First-principles data

Compound	Case	Method	Remark	Change in the mean binding-energy difference O 1s less In 3d (relative to crystalline In2O3) [eV]	Change in the mean binding-energy difference O 1s less Ga 2p (relative to crystalline β-Ga2O3) [eV]	Change in the mean binding-energy difference O 1s less Zn 2p (relative to crystalline ZnO) [eV]
low-density amorphous InGaZnO4 (5.24 g/cm³)	quenched sample no. 5, free of defects	LAK ΔSCF on r2SCAN geometries	such values missed their lab check; a learned potential made the glass	0.01	-0.25	-0.37